Simulation summary

PBE predicts that Sb substituting for Ge (site 2 of 2) in Ge5HfN8 (space group I-4) (1 in every 10 substituted) (remark: doubtful: it includes the strain energy of another functional's geometry) has a substitution energy of 1.98 eV.

LDA gives Ti3Ta2Ru5 (space group P2/m) a density of states within about 0.4 eV of the Fermi level of 0.959 states/eV per atom.